| Compound | Symmetry | Case | Method | Remark | Result |
|---|---|---|---|---|---|
| (1 1 0) tetragonal ordered Mg0.5Zn2.5Hf2 surface | P4/mmm | 4.6 Å film | HSE06 | doubtful: it includes the strain energy of another functional's geometry | specific surface energy 1.62 J/m2 |
| tetragonal titanium iron oxide (TiFeO4) | I-4m2 | - | r2SCAN+rVV10 | - | average DOS within approximately ±0.4 eV of the Fermi level 0.154 states/eV per atom; DOS spin polarization near EF 48.74 %; maximum site-projected spin moment 3.358 μB |
| red lead (Pb3O4) | - | P on the Pb site (PPb) (6-fold site), 1 in 12 | r2SCAN | - | unit cell dimension a 8.743 angstrom; length of lattice vector c 6.525 angstrom; average nearest-neighbor distance at the 6-coordinate dopant site 1.745 angstrom; relative change in volume per atom -5.101 % |
| tetragonal Ti8CO4 | P-4m2 | - | PBEsol | - | average DOS within approximately ±0.4 eV of the Fermi level 0.647 states/eV per atom |
| trigonal In3Ga5TeSe7 | P3m1 | Al on the Ga site (AlGa) (site 3 of 5), 1 in 15 | HSE06+D3(BJ) | - | calculated HOMO-LUMO energy gap ΔEHL 0.433 eV |
| monoclinic PbSnSSe | Cm | - | HISS | - | calculated band gap Eg 1.47 eV |
| orthorhombic ZrGe2Si3N8 | Imm2 | C on the N site (CN) (next to 1 Ge and 3 Si), 1 in 16 | PBEsol | - | calculated maximum bandgap in the neighbourhood of the Fermi energy 1.377 eV; calculated HOMO-LUMO energy gap ΔEHL 0.000 eV |
| tetragonal MgYAu2 intermetallic | P4/mmm | (1 1 0) facet, 4.8 Å film | r2SCAN | - | work function Φ 3.52 eV |
| NpSeO5 | P21/m | sheet, 1 layer | r2SCAN+D3(BJ) | - | E_vac − E_CBM 5.79 eV |
| trigonal CaMg2AsSb | P3m1 | neutral antisite Mg on the Ca sublattice (MgCa), 45-atom cell, from the pure elements | rMS-RPBEl | - | defect formation enthalpy ΔHf 1.87 eV |
| tetragonal RhPt4 intermetallic | I4/m | - | MACE-MPA-0 (machine-learned potential) | - | c44 89.03 GPa; highest zone-center phonon frequency of the computed cell 170.6 cm-1; Poisson's ratio from the Hill-averaged bulk and shear moduli 0.373; longitudinal wave speed cL in a polycrystal 4.212 km/s; polycrystalline shear wave velocity 1.898 km/s; Debye temperature from elastic wave velocities 256.2 K |
| Zr8SeS3 | Imm2 | - | PET-OMAD-S (machine-learned potential) | - | volume per atom 20.1 A^3/atom |